MnCoRuSn in Pmmm by PBEsol+DMFT -> largest persistent d-electron local moment in the paramagnet 3.677 Bohr magnetons, maximum instantaneous local moment of a d shell 3.818 Bohr magnetons
Fe2GaMoN in P4/mmm, tetragonal by PBEsol+DMFT -> largest persistent d-electron local moment in the paramagnet 1.569 Bohr magnetons, maximum instantaneous local moment of a d shell 2.194 Bohr magnetons, QP mass enhancement 4.142
BCo in P63/mmc, hexagonal by PBEsol+DMFT -> largest persistent d-electron local moment in the paramagnet 0.066 Bohr magnetons, maximum instantaneous local moment of a d shell 1.398 Bohr magnetons, QP mass enhancement 1.219
RuSiY2 in Amm2, orthorhombic by PBEsol+DMFT -> largest persistent d-electron local moment in the paramagnet 0.059 Bohr magnetons, maximum instantaneous local moment of a d shell 1.460 Bohr magnetons, QP mass enhancement 1.044
CrB-type CoY by PBEsol+DMFT -> largest persistent d-electron local moment in the paramagnet 0.467 Bohr magnetons, maximum instantaneous local moment of a d shell 1.474 Bohr magnetons, QP mass enhancement 1.803
CaNiP2Pd in F222, orthorhombic by PBEsol+DMFT -> largest persistent d-electron local moment in the paramagnet 0.080 Bohr magnetons, maximum instantaneous local moment of a d shell 0.971 Bohr magnetons, QP mass enhancement 1.228
Ge2La2NbTi in P-4m2, tetragonal, +1% (001) biaxial strain by PBEsol+DMFT -> largest persistent d-electron local moment in the paramagnet 0.228 Bohr magnetons, maximum instantaneous local moment of a d shell 1.766 Bohr magnetons, QP mass enhancement 1.087
Ni4TeS3 in Pm, on the lattice of Be4TeS3 by PBEsol+DMFT -> largest persistent d-electron local moment in the paramagnet 0.117 Bohr magnetons, maximum instantaneous local moment of a d shell 1.092 Bohr magnetons, QP mass enhancement 1.323
NiRu2 in I4/mmm, tetragonal by PBEsol+DMFT -> largest persistent d-electron local moment in the paramagnet 0.158 Bohr magnetons, maximum instantaneous local moment of a d shell 1.587 Bohr magnetons, QP mass enhancement 1.417
CoMnSe4Zn2 in P-42m, tetragonal, uniaxially strained by +0.75% along [001] by PBEsol+DMFT -> largest persistent d-electron local moment in the paramagnet 4.688 Bohr magnetons, maximum instantaneous local moment of a d shell 4.720 Bohr magnetons
Rh3In in P63/mmc by PBEsol+DMFT -> largest persistent d-electron local moment in the paramagnet 0.083 Bohr magnetons, maximum instantaneous local moment of a d shell 1.249 Bohr magnetons, QP mass enhancement 1.198
SrScRu2Ge2 in P4mm by PBEsol+DMFT -> largest persistent d-electron local moment in the paramagnet 0.049 Bohr magnetons, maximum instantaneous local moment of a d shell 1.443 Bohr magnetons, QP mass enhancement 1.054
SeV2 in P4/nmm, tetragonal, using the V2Te cell parameters by PBEsol+DMFT -> largest persistent d-electron local moment in the paramagnet 0.336 Bohr magnetons, maximum instantaneous local moment of a d shell 1.950 Bohr magnetons, QP mass enhancement 1.351
Al3CuNiPt in P4mm, tetragonal by PBEsol+DMFT -> largest persistent d-electron local moment in the paramagnet 0.026 Bohr magnetons, maximum instantaneous local moment of a d shell 0.920 Bohr magnetons, QP mass enhancement 1.046
AlFeGe in P4/nmm, tetragonal, +4.5% shear deformation between [110] and [001] by PBEsol+DMFT -> largest persistent d-electron local moment in the paramagnet 0.241 Bohr magnetons, maximum instantaneous local moment of a d shell 1.659 Bohr magnetons, QP mass enhancement 1.332
MnO6SnSr2 in I4/m, tetragonal by PBEsol+DMFT -> largest persistent d-electron local moment in the paramagnet 2.977 Bohr magnetons, maximum instantaneous local moment of a d shell 3.176 Bohr magnetons